AuVF7 (space group P1) / HSE06 / band gap by HSE06 1.49 eV
La2NiCrO6 (space group P2_1/c) / HSE06 / band gap by HSE06 1.93 eV
Sr2BiFeO6 (space group I4/m) / HSE06 / band gap by HSE06 1.83 eV
InCrO2 (space group R-3m) / HSE06 / band gap by HSE06 0.00 eV
Co2(PO4)F (space group I41/amd) / HSE06 / band gap by HSE06 4.39 eV